DFT results

Calculations on a SrIn2P2(0001) (P63/mmc)/thallium bismuth telluride (0001) (R-3m) stack with r2SCAN+rVV10 yield a work of separation per unit area of 0.59 J/m², a minimum distance across the interface d_min of 2.86 Å and an interface dipole potential of 0.82 eV.

Calculations on the RbLuS2(10-14) (R-3m)/AlGaAs2(100) (P-4m2) [zincblende (110)] heterointerface with r2SCAN+rVV10 with HSE06 band edges yield a VBO (film relative to the substrate) of -1.19 eV and a CBO (film relative to the substrate) of 0.29 eV.

Calculations on a zirconium digermanide (010) (Cmcm)/strontium metatantalate (001) (Pnma) stack with r2SCAN+rVV10 yield a minimum distance across the interface d_min of 2.11 Å and an interface dipole potential of 0.55 eV.

Calculations on the InAs1−xPx (x = 0.875)–InxGa1−xAs (x = 0.5625) heterointerface on InP(001) with HSE06 with spin–orbit coupling yield a CBO (second layer relative to the first layer) of -0.269 eV, a VBO (first layer relative to the second layer) of -0.364 eV, a calculated band gap of the first layer of 1.234 eV and a calculated band gap of the second layer of 0.601 eV.